r²SCAN+rVV10 gives the reaction Si-O + HCl → Si-Cl + H-O of one molecule with one Si-O bond in BPSG with an atomic ratio B:P:Si = 3:2:14 (modeled as Si₂₈B₆P₄O₇₅) (at one 1.61 Å bond picked as typical, with the attacked Si bonded to 4 O, and the leaving O to 2 Si at an angle of 147° to the bond, with the molecule beside it, before it reacts) (remark: the glass is a bond-switching model) a distance between the attacked Si and the leaving O of 1.61 Å, a Si–Cl distance (attacked atom to the molecule's Cl) of 4.15 Å, a distance of the transferred hydrogen atom from the molecule's chlorine atom of 1.31 Å and an O···H distance (leaving atom to transferred atom) of 5.65 Å.